| Compound | Space group | Functional | Remark | Excess enthalpy over a mechanical mixture of C2/m Pd2In and C2/m Pt2In [meV per atom] |
|---|---|---|---|---|
| triclinic In4PdPt7 | P-1 | vdW-DF-cx | doubtful: it includes the strain energy of another functional's geometry | -8.879 |